First-principles data

Task: estimate the r2SCAN result for CaRuZn [Imma].
Answer: EPC constant λ 0.599 and conduction-electron mean free path at 300 K 4.123 nm

Task: estimate the r2SCAN result for BaZnAuGa2 [Imm2] (on the lattice of BaMgAuGa2).
Answer: EPC constant λ 1.004 and conduction-electron mean free path at 300 K 3.696 nm

Task: estimate the r2SCAN result for YNi$_2$B$_2$C [I4/mmm] (ε$_{biax}$ = -2.4% in the (100) plane).
Answer: EPC constant λ 0.547 and conduction-electron mean free path at 300 K 4.799 nm

Q: What does r2SCAN give for C54 TiSi$_2$ [Fddd] (ε$_{biax}$ = +2% in the (010) plane)?
A: The EPC constant λ is 0.321 and the conduction-electron mean free path at 300 K is 10.63 nm.

Q: What does PBEsol give for ZrVMo [Imma]?
A: The EPC constant λ is 0.500 and the conduction-electron mean free path at 300 K is 3.527 nm.

Q: What does r2SCAN give for TiNiAl$_2$ [Cmcm]?
A: The EPC constant λ is 0.283 and the conduction-electron mean free path at 300 K is 6.314 nm.

Task: estimate the r2SCAN result for ZrNb$_5$ [Cmmm] (remark: doubtful).
Answer: EPC constant λ 1.992 and conduction-electron mean free path at 300 K 1.183 nm

Task: estimate the r2SCAN result for MgLaScIn [F-43m].
Answer: EPC constant λ 0.289 and conduction-electron mean free path at 300 K 4.102 nm

Task: estimate the r2SCAN result for LaIr [Cmcm] (remark: doubtful).
Answer: EPC constant λ 0.137 and conduction-electron mean free path at 300 K 17.97 nm

Task: estimate the r2SCAN result for La2ZnSi [Fm-3m].
Answer: EPC constant λ 0.518 and conduction-electron mean free path at 300 K 5.410 nm

Q: What does r2SCAN give for TaNbMo$_2$P$_4$ [Amm2]?
A: The EPC constant λ is 0.282 and the conduction-electron mean free path at 300 K is 7.730 nm.

Task: estimate the r2SCAN result for Ni$_6$Cu$_2$C [Fm-3m] (with the lattice vectors of Ni$_6$Zn$_2$C).
Answer: EPC constant λ 0.050 and conduction-electron mean free path at 300 K 28.20 nm

Task: estimate the r2SCAN result for AgCuAl$_6$ [Fm-3m].
Answer: EPC constant λ 0.521 and conduction-electron mean free path at 300 K 11.47 nm

Q: What does r2SCAN give for W2TaMo3 [Cmm2] (on the lattice of Ti2TaMo3)?
A: The EPC constant λ is 0.282 and the conduction-electron mean free path at 300 K is 16.81 nm.

Q: What does PBEsol give for HfNbC2 [R-3m] (+2% biaxial strain in the (11-20) plane)?
A: The EPC constant λ is 0.614 and the conduction-electron mean free path at 300 K is 5.000 nm.

Q: What does PBEsol give for Al$_3$Si [Pm-3m]?
A: The EPC constant λ is 0.793 and the conduction-electron mean free path at 300 K is 10.09 nm.

Q: What does r2SCAN give for YTi$_3$ [Cmcm] (with the lattice vectors of ScTi$_3$)?
A: The EPC constant λ is 0.430 and the conduction-electron mean free path at 300 K is 2.971 nm.

Task: estimate the r2SCAN result for RuPt [Pmma].
Answer: EPC constant λ 0.686 and conduction-electron mean free path at 300 K 2.812 nm

Q: What does PBEsol give for ZrMoN [P4/nmm] (-1% uniaxial strain along [110])?
A: The EPC constant λ is 0.454 and the conduction-electron mean free path at 300 K is 7.606 nm.

Task: estimate the r2SCAN result for Mo$_4$Ir$_3$Pt [Cmm2].
Answer: EPC constant λ 0.415 and conduction-electron mean free path at 300 K 8.433 nm

Q: What does r2SCAN give for CaAuCu4 [F-43m]?
A: The EPC constant λ is 0.304 and the conduction-electron mean free path at 300 K is 11.12 nm.

Q: What does r2SCAN give for CaAgZnAl2 [Imm2]?
A: The EPC constant λ is 0.424 and the conduction-electron mean free path at 300 K is 9.160 nm.

Task: estimate the PBEsol result for YPt [Pm-3m] (remark: doubtful: two programs disagree under PBEsol).
Answer: EPC constant λ 0.410

Q: What does r2SCAN give for L12 TaIr3 [Pm-3m]?
A: The EPC constant λ is 0.207 and the conduction-electron mean free path at 300 K is 21.42 nm.

Task: estimate the r2SCAN result for ZrHf$_2$C$_2$ [Immm].
Answer: EPC constant λ 0.380 and conduction-electron mean free path at 300 K 6.440 nm

Q: What does PBEsol give for Cu$_7$Ge [Fm-3m] (sheared by +0.75% between the [110] and [001] axes)?
A: The EPC constant λ is 0.183 and the conduction-electron mean free path at 300 K is 20.64 nm.

Q: What does r2SCAN give for HfTi3C2 [Pm]?
A: The EPC constant λ is 0.413 and the conduction-electron mean free path at 300 K is 4.289 nm.

Task: estimate the PBEsol result for Ga$_2$NP [P3m1] (ε$_{biax}$ = +1.2% in the (10-10) plane) (remark: doubtful).
Answer: EPC constant λ 0.174 and conduction-electron mean free path at 300 K 23.71 nm

Task: estimate the r2SCAN result for PtIrGe$_2$ [Pmc2$_1$].
Answer: EPC constant λ 0.236 and conduction-electron mean free path at 300 K 13.56 nm

Task: estimate the r2SCAN result for Ta2Al3 [Fdd2].
Answer: EPC constant λ 0.959 and conduction-electron mean free path at 300 K 2.015 nm

Task: estimate the PBEsol result for Mo2Cu3Ag3 [Amm2] (on the lattice of Mo2Ru3Ag3).
Answer: EPC constant λ 0.428 and conduction-electron mean free path at 300 K 2.315 nm

Q: What does r2SCAN give for beta″-MgAl$_3$ (with the lattice vectors of MgGa$_3$)?
A: The EPC constant λ is 0.435 and the conduction-electron mean free path at 300 K is 17.15 nm.